Compound; Space group; Case; Method; Result
SrZnSn2; P21/m; (010) surface, 6.8 Å film; BEEF-vdW; DOS near EF (about ±0.2 eV) 0.607 states/eV per atom
tetragonal germanium phosphide; -; (110) face, 7.5 Å slab; r2SCAN; DOS near EF (about ±0.2 eV) 0.380 states/eV per atom
Sr4SnP; P4/mmm, no. 123; (101) face, 17.4 Å slab; HSE12; DOS near EF (about ±0.2 eV) 0.383 states/eV per atom
Nb4W3Mo2; P-3m1, no. 164; (10-10) face, 3.9 Å slab; r2SCAN+SOC; DOS near EF (about ±0.2 eV) 0.967 states/eV per atom
PtPd; P-6m2; -; HSE12; "DOS near EF (about ±0.2 eV) 1.145 states/eV per atom; average vF 4.356 10⁵ m/s"
CaPt2AlGe; P4/nmm; -; LDA; DOS near EF (about ±0.2 eV) 0.586 states/eV per atom
Heusler TiPd2Al; -; (110) face, 19.7 Å slab; optB86b-vdW; DOS near EF (about ±0.2 eV) 0.785 states/eV per atom
Zr3Au2In; P4/mmm, no. 123; (101) face, 12.0 Å slab; v2-sregTM; DOS near EF (about ±0.2 eV) 1.052 states/eV per atom
Zr4Al; I4/m, no. 87; (110) face, 5.0 Å slab; vdW-DF3-opt1; DOS near EF (about ±0.2 eV) 1.479 states/eV per atom
Pt2GaSi; P21/m, no. 11; (001) face, 18.7 Å slab; MS1; DOS near EF (about ±0.2 eV) 0.302 states/eV per atom
Sc2Cu2In; P4/mbm, no. 127; -; BEEF-vdW; DOS near EF (about ±0.2 eV) 0.803 states/eV per atom
SrCa2Zn2; I4/mmm, no. 139; -; r2SCAN; DOS near EF (about ±0.2 eV) 0.905 states/eV per atom